DFT results

| Formula | Space group | Method | Energy of formation [eV/atom] |
|---|---|---|---|
| Tb3O4I | Cmcm | DFT-PBE | -3.22 |
| Ga4Ni7Hf4 | P-43m, No. 215 | DFT-PBE | -0.53 |
| Mn3Zn2O8 | R-3m, No. 166 | DFT (r2SCAN) | -1.84 |
| tantalum tetraboride (TaB4) | P6_3/mmc, No. 194 | DFT (r2SCAN) | -0.25 |
| HfNaI5 | Cmmm, No. 65 | DFT (r2SCAN) | -1.01 |
| PtSrSi | P2_13, No. 198 | DFT (r2SCAN) | -1.09 |
| Pt5V11 | P-4m2, No. 115 | DFT-PBE | -0.44 |
| InNa3Rb2S4 | P4_2/mcm, No. 132 | DFT-PBE | -1.04 |
| NbO(AsO4) | P4/n | DFT (r2SCAN) | -2.11 |
| ordered Ba0.5Ca0.5Be2P2 | Cmmm, No. 65 | DFT (r2SCAN) | -0.81 |
| Ti3HfGe | I4/mmm, No. 139 | DFT (r2SCAN) | -0.43 |
| Fe2MnNi3O8 | R3m, No. 160 | DFT (r2SCAN) | -1.49 |
| Hf3Ge2 | P4/mbm, No. 127 | DFT (r2SCAN) | -0.76 |
| Cd2P3Cl | C2/c, No. 15 | r2SCANh | -0.51 |
| Cr2O5·H2O | P1, No. 1 | DFT (r2SCAN) | -1.56 |
| La2GeCl2 | P-3m1, No. 164 | r2SCAN+rVV10 | -2.02 |
| cesium disulfate (Cs2S2O7) | C2, No. 5 | DFT (r2SCAN) | -1.80 |
| ZnEuF4 | I4_1/a, No. 88 | DFT (r2SCAN) | -3.33 |
| Sr14O30 | P-1, No. 2 | DFT (r2SCAN) | -1.98 |
| Y2CaS4 | Imma, No. 74 | DFT (r2SCAN) | -2.39 |
| Pb6TlPd | I4/m, No. 87 | DFT (r2SCAN) | -0.07 |
| CsKAgSb | Pbcm | r2SCAN+rVV10 | -0.49 |
| Mn2CsF5 | Pmmm, No. 47 | DFT (r2SCAN) | -2.89 |
| RbH2SBr | Pmma | r2SCAN+rVV10 | -0.87 |